First-principles data

compound & case & theory & remark & ΔBE(C 1s) vs. C bonded to H, 2 C and Mg in MgCp2(g) [eV] & initial-state part of the C 1s shift (relative to C bonded to H, 2 C and Mg in gaseous MgCp2) [eV] & final-state (screening) part of the C 1s shift (relative to C bonded to H, 2 C and Mg in gaseous MgCp2) [eV] \\
\hline
dried amorphous SiO$_2$ substrate with exposed, strained silicon sites and 1.4 × 10¹⁴ free OH groups per cm² & C atom (in C5H5; bonded to H and 2 C, and to Si of the surface) of reacted MgCp2 (split into C5H5Mg (on O) and C5H5 (on Si)), coverage 0.69 per nm² & r2SCAN ΔSCF on r2SCAN+rVV10 geometries & not checked against measurements; one small patch, and a learned potential made the glass; the surface is metastable, as it has a lower form; other products may be lower & 0.34 & 0.85 & -0.51 \\